Calculations on w-GaN:La with La at 8.33% of cation sites ((0001) film with εxx = εyy = +1% in the film plane, one Ga44La4N48 SQS supercell, all dipoles reversed together via the layered hexagonal structure) with DFT (r2SCAN) (remark: the same calculation in r2SCAN+rVV10 missed its lab check; real films switch at far lower fields) yield a homogeneous-switching coercive field from the path's steepest slope, forward of 38.2 MV/cm and an intrinsic Ec from the steepest slope of the path (backward) of 37.8 MV/cm.
With r2SCAN-D4/SMD//B3LYP-D4, we obtain for HF-mediated Ge–O cleavage of Ge(OH)2F-OSiH3 in water (cluster model for the oxide of SiGe) (3 additional explicit water molecules, 1 M etchant, associative mechanism) (remark: this method missed its lab check) an overall free-energy barrier ΔG‡ (25 °C, largest climb from the reactants or any earlier minimum) of 35.3 kJ/mol and a log10 k (Eyring, per bond, k in s⁻¹, 25 °C, 1 M etchant) of 6.6.